DFT results

We ran r2SCAN on a (010) slab of HgBeS2 (space group Pmn2_1) (t_film = 22.9 Å) and found that its conduction band minimum below the vacuum level is 4.24 eV.

We ran r2SCAN+D3(BJ) on ZrTiS4 (space group P2/m) and found that its calculated band gap is 0.50 eV.

When the Cu(Ga) defect in MAX-phase GaTi2C (with 25% copper) is calculated with LDA, the average DOS within approximately ±0.4 eV of the Fermi level is 0.506 states/eV per atom.

When the Lu(Ti) defect in Ni4Ti3 (space group R-3) (site fraction 1/12) is calculated with HSE06, the substitution energy is 0.25 eV.